Simulation summary

With CCSD(T)//PBE0-D3(BJ), we obtain for the gas-phase reaction ZrCl3(O2CH) → ZrHCl3 + CO2 (remark: not checked against measurements) a ΔH_298K for the reaction of 179.5 kJ/mol.
With DD-RSH-CAM, we obtain for As on Al's site in GaAl7N8 (space group Cm) (an ordered alloy, on the 2a site with 4 N neighbours at a mean 1.90 Å) a closest arsenic–nitrogen distance, charge state +2 of 1.80 Å, an off-centre displacement of the As atom at charge +2 of 0.01 Å, a closest arsenic–nitrogen distance, charge state 0 of 1.90 Å, an off-centre displacement of the As atom at charge 0 of 0.04 Å, a closest arsenic–nitrogen distance, charge state -2 of 1.98 Å and an off-centre displacement of the As atom at charge -2 of 0.53 Å.
Calculations on an O atom (bonded to 3 In and 1 Ga; 2.91 Å from the defect) at an O vacancy holding one H (charge -1; as H on metal; the missing O was bonded to 2 In and 1 Ga; nearest metals Zn at 1.7 Å, In at 2.0 Å, In at 2.5 Å, Zn at 3.0 Å and Ga at 3.5 Å) in InGaZnO$_{4}$ (amorphous, quench rate = 270 K/ps) with HSE06 on r2SCAN geometries (remark: such values missed their lab check; a learned potential made the glass; it may ionize in a larger cell; metals trap two of the electrons, and in HSE06 such forms are almost never as stable as charge +1) yield an oxygen-17 quadrupolar coupling C_Q of 2.22 MHz.
Calculations on gaseous Al(SiH2CH3)(CH3)Cl with ωB97X-D3(BJ) yield a dipole moment μ of 1.30 D.
With r2SCAN+rVV10, we obtain for an m-HfO$_{2}$ (100) slab in vacuum (P21/c, 6 cation layers) (O-to-N exchange at 3:2, 1× per face per 27 Å² cell) (remark: not checked against measurements; the k-mesh can miss a band edge) an E$_{vac}$ − E$_{VBM}$ at the surface with the higher E$_{vac}$ of 5.58 eV, an ionization energy of the surface with the lower vacuum level of 5.47 eV, an electron affinity E$_{ea}$ of the termination with the higher vacuum energy of 2.89 eV, an electron affinity relative to the lower of the film's two vacuum levels of 2.78 eV and a computed electronic band gap (counting any surface states) of 2.69 eV.
With HSE06, we obtain for TiCuGe (space group Pnma) (r²SCAN geometry, b < a < c setting) a ballistic-limit conductance per cross-sectional area, current crossing the (111) plane of 0.360 ×10¹⁵ S/m².
With RPBE-D3//r2SCAN+rVV10, we obtain for trisilylamine adsorbed on Si0.5Ge0.5(100)-(2×1), with one Cl on each dimer atom (coverage 0.82 per nm², reacted: split into Si3NH8Cl (with Cl from the surface, unbound) and H (on Ge), 1 Si-H bond opened) (remark: not checked against measurements; one random arrangement of the alloy; other products may be lower) a reactive adsorption energy from the gas (negative if exothermic) of -0.76 eV.
With scalar-relativistic ωB97M-V, we obtain for an isolated neutral Co–Ru atom pair (zero of energy at infinitely separated atoms, lowest electronic state obtained) (remark: not checked against measurements) an interaction energy ΔE$_{int}$ at 1.3 Å of 21.16 eV, an interaction energy ΔE$_{int}$ at 1.4 Å of 12.06 eV, an interaction energy ΔE$_{int}$ at 1.5 Å of 6.771 eV, an interaction energy ΔE$_{int}$ at 1.6 Å of 3.629 eV, an interaction energy ΔE$_{int}$ at 1.8 Å of 0.006 eV and an interaction energy ΔE$_{int}$ at 2 Å of -1.227 eV.
With transition-state theory on optB88-vdW//r2SCAN+rVV10 (no better than guessing on published processes), we obtain for the initial uptake of MoO2Cl2 after the inhibitor methanesulfonic acid (100 Pa; a full layer wherever it stays) on bare Mo(110) versus amorphous Si3N4 with 4.3 NH2 and 4.3 NH per nm² (precursor at 10 Pa) (remark: r2SCAN+rVV10 missed its lab check on sticking probabilities; first steps on ideal surfaces, not a film's selectivity; one patch of a glass that a learned potential made; the limits are for a further step that takes 1 s or no time; the slab has a lower form; this approach missed its lab check on selectivity; uptake on Mo(110) is rough; uptake on Si3N4 may be too high) a lower limit of log10 of the uptake-rate ratio Mo(110)/Si$_{3}$N$_{4}$ at 250 °C of -1.4, a lower limit of log10 of the uptake-rate ratio Mo(110)/Si$_{3}$N$_{4}$ at 400 °C of -3.9, a lower limit of log10 of the uptake-rate ratio Mo(110)/Si$_{3}$N$_{4}$ at 550 °C of -5.6, an orders of magnitude by which uptake on Mo(110) is faster than on Si$_{3}$N$_{4}$ at 250 °C, upper limit of 4.5, an orders of magnitude by which uptake on Mo(110) is faster than on Si$_{3}$N$_{4}$ at 400 °C, upper limit of 3.6 and an orders of magnitude by which uptake on Mo(110) is faster than on Si$_{3}$N$_{4}$ at 550 °C, upper limit of 3.0.
With r2SCAN, we obtain for F incorporated on the O sublattice neighboring Ge incorporated on the Zr sublattice in monoclinic zirconia (space group P2$_{1}$/c) (charge +1, on the O site with 3 Zr at 2.05 to 2.16 Å, atom: Ge with 5 O at 1.83 to 1.93 Å and 1 F at 2.39 Å, part of the defect) a QTAIM atomic charge of Ge in the ground state of 2.48 e.
Calculations on N segregated to the Σ75 (3 $\bar{4}$ 0)/(2 $\bar{1}$1 10) asymmetric grain boundary (52.2°) in fcc Cu (lowest-energy configuration from the search, coverage 4.17 nm⁻²) with LAK + Landauer transport (remark: the same calculation in r2SCAN missed its lab check on pure metals' clean boundaries; the solute changed the boundary's structure) yield an increase in resistance-area product over the clean boundary of 0.528 fΩ m², a RA product of 0.730 fΩ m², a ⟨R⟩, average electron reflection probability of 46.0 % and a G/A (Landauer) of 0.6300 ×10¹⁵ S/m².
With r2SCAN ΔSCF on r2SCAN+rVV10 geometries, we obtain for a surface Ru atom (bonded to 6 Al and 4 Ru, and to Cl of the adsorbate; 0.1 Å above the adsorbate-free surface's top heavy atom; one of 2 alike) beside intact adsorbed BCl3 on bare RuAl(110) (coverage 1.00 per nm²) (remark: its lab check passed, but had no case like this; its calibration, in a metal, may not carry over; at best metastable, as a reacted form is lower) a Ru 3d5/2 core-level binding energy relative to E$_{F}$ (calibrated against one experimental peak) of 278.68 eV.
With r2SCAN, we obtain for the antiphase boundary on (110) in indium arsenide (space group F$\bar{4}$3m) (after in-plane rigid-body translation from the ideal structure, 3% compressive strain normal to the plane, including work against the constant stress) (remark: not checked against measurements) a planar fault energy of 453 mJ/m².
With B3LYP-D4/C-PCM, we obtain for the second intermediate in the aqueous cleavage of the Ti-N bond of Ti(OH)3-NH2 (a cluster model of the oxidised surface of a nitride of Ti) by HF2⁻ (3 further explicit waters, etchant at 1 mol/L, a path on which the metal first binds the new group; at this point: with the bond whole and a new group other than water on the metal) a d(Ti–N) for the bond to the leaving group of 2.209 Å.
With harmonic transition-state theory on RPBE//rev-vdW-DF2, we obtain for CH$_{2}$CNH* → CH$_{2}$CN* + H* on the Si-terminated TaSi$_{2}$(10$\bar{1}$2) surface a log10 of the forward rate coefficient in s⁻¹ at 200 °C of 1.4, a log10 of the forward rate coefficient in s⁻¹ at 300 °C of 3.5, a log10 of the forward rate coefficient in s⁻¹ at 400 °C of 5.0, a base-10 logarithm of the per-site reverse rate constant in s⁻¹ at 300 °C and unit coverages of 4.3 and a log10 of the probability of reaction per surface impingement from the gas at 300 °C of -3.4.
With r2SCAN+rVV10, we obtain for a surface O atom (bonded to 3 Al; 3.0 Å below the adsorbate-free surface's top heavy atom) beside intact adsorbed AlMe2Cl on amorphous Al$_{2}$O$_{3}$ bearing 7.2 OH groups per square nanometer (coverage 0.90 × 10¹⁴ cm⁻²) (remark: one small patch, and a learned potential made the glass; the surface is metastable, as it has a lower form; a bond of the surface opens) a length of the shortest oxygen–aluminum bond of 1.75 Å and an O-Al bond length (max) of 1.88 Å.